Computed values

When P2SeS4 [C2/c] is calculated with r2SCAN, the shear modulus is 5 GPa and the modulus of elasticity is 13 GPa.